| crystal | space group | theory | directional harmonic mean hole mass ⟨1/m_h*⟩⁻¹ [m_0] |
|---|---|---|---|
| rhombohedral ordered Ga0.4Al0.6P | R3m | r2SCAN | 0.314 |
| MgZn2Se3 | P3m1 | revPBE | 0.370 |